Computed values

Calculations on a Zn atom (bonded to 5 O; 2.67 Å from the defect) at interstitial H (charge -1; as H on metal; nearest metals In at 1.8 Å, Zn at 2.7 Å, Zn at 2.7 Å, Ga at 2.9 Å and Ga at 3.3 Å) in a-InGaZnO4 at a low density of 5.24 g/cm³ with HSE06 on r2SCAN geometries (remark: such values missed their lab check; a learned potential made the glass; usually not the lowest form at this charge) yield a ⁶⁷Zn NQCC (C_Q) of 12.8 MHz.